Calculated properties

We ran optB88-vdW on MoRuSi (F-43m) and found that its lowest optical phonon at the zone centre (negative if imaginary) is 224.3 cm⁻¹.

When PbZn4Se5 (R3m, rhombohedral) is calculated with PET-OMat-S (machine-learned potential) (remark: without LO-TO splitting), the highest zone-center phonon is 215 cm-1.

We ran DFT (PBE) on RbCaNi4As4 (P4/mmm, tetragonal) and found that its magnetic moment is 0.00 μB/atom.

We ran GFN1-xTB (tight binding) on copper (+1.6% uniaxial strain along [111]) and found that its energy relative to the unstrained cell is 0.268 meV/atom and its uniaxial stress, positive in tension is 0.675 GPa.